Calculated properties

r2SCAN+rVV10 predicts that the ZrO2(001) [P42/nmc]/SrRuO3(101) [Pnma] interface (remark: this method missed its lab check) has an out-of-plane high-frequency dielectric constant of the film of 4.70. r2SCAN+rVV10 gives the a-SiO2/Si(111) interface, slab 3 of 3 (remark: not checked against measurements) an out-of-plane high-frequency dielectric constant of the film of 2.36.